First-principles data

2,2,6,6-tetramethyl-3,5-heptanedione (enol) adsorbed on bare Cu2O(111), coverage 0.81 per nm², intact
functional: RPBE-D3//r²SCAN+rVV10
remark: at best metastable, as a reacted form is lower in r2SCAN+rVV10
binding energy to the surface (negative if bound): -1.53 eV

cubic perovskite SrTiO3, point defect N_O, with the pure elements as reservoirs
functional: r²SCAN with HSE06 band edges
remark: not checked against measurements
midgap formation energy: 5.04 eV
most stable charge state with the Fermi level at midgap: -1 e

gas-phase EI fragmentation pathway RuS3 + e⁻ → RuS2 + S⁺ + 2e⁻
functional: ωB97M-V//ωB97X-D3(BJ)
remark: not checked against measurements; a ground state's spin is unsure
thermochemical threshold at 0 K: 14.04 eV

N in place of one W atom 3.1 Å below the W(100) surface, N relaxes off the site
functional: BEEF-vdW on rescaled rev-vdW-DF2 geometries
remark: the same calculation in rev-vdW-DF2 missed its lab check on pure metals
substitution energy E_sub with NH3 gas minus 3/2 H2 as the N reservoir and solid W as the W reservoir: 3.14 eV
energy of segregation from the corresponding site 4.6 Å deep to this site (negative if favorable): -0.09 eV

amorphous SiO2 with 4.1 OH per nm², Mo(CO)6 adsorbed on a full inhibitor layer of 1,3-dimethylimidazol-2-ylidene (bound by IMe + H* → C5H9N2*; 0.7 per nm²), 1.45 nm² cell
functional: rev-vdW-DF2//r²SCAN+rVV10
remark: not checked against measurements; one patch of a glass that a learned potential made; the slab has a lower form
molecular ΔE_ads (negative for binding): -0.52 eV

amorphous phase of In-Ga-Zn-O with 2:3:1 cation stoichiometry, H atom (neighbours Ga at 1.61 Å (which has 4 O), In at 2.19 Å (5 O); nearest O at 2.49 and 2.59 Å) at an O vacancy holding one H (charge +1; as H on metal; the missing O was bonded to 1 In and 2 Ga; nearest metals Ga at 1.8 Å, In at 2.2 Å, Ga at 2.9 Å, Ga at 3.4 Å and Ga at 3.6 Å)
functional: DFT-r2SCAN
remark: such values missed their lab check, which had only other elements; a learned potential made the glass; includes a lasting rearrangement of the glass
²H quadrupole coupling constant C_Q: 0.062 MHz
EFG tensor asymmetry: 0.30

amorphous phase of In-Ga-Zn-O with 3:2:1 cation stoichiometry, O atom (neighbours Ga at 1.82 Å (which has 3 O), In at 2.12 Å (5 O), In at 2.24 Å (6 O); 2.9 Å from the defect) at an O vacancy (charge +1; the missing O was bonded to 1 In and 2 Ga; nearest metals Ga at 1.8 Å, Ga at 2.1 Å, In at 2.6 Å, Ga at 3.3 Å and Zn at 3.6 Å)
functional: DFT-r2SCAN
remark: a learned potential made the glass; it may ionize in a larger cell; this form is never the stable one in HSE06
s-orbital spin population in the atom's PAW sphere: 0.006 electrons
p-projected spin density integrated over the atomic PAW sphere: 0.056 electrons

amorphous Ga-Zn oxide (Ga:Zn = 2:1), Ga atom (neighbours O at 1.86, 1.88 and 1.91 Å; nearest metal Zn at 2.81 Å; 1.92 Å from the defect) with the most spin in its sphere at an O vacancy (charge +1; the missing O was bonded to 2 Ga and 1 Zn; nearest metals Ga at 1.9 Å, Zn at 2.3 Å, Ga at 2.4 Å, Ga at 2.9 Å and Ga at 3.3 Å)
functional: LAK on r²SCAN geometries
remark: a learned potential made the glass; this form is never the stable one in HSE06
s-orbital spin population in the atom's PAW sphere: 0.136 electrons
p-projected spin density integrated over the atomic PAW sphere: 0.109 electrons
d spin density integrated over the atom's PAW sphere: 0.004 electrons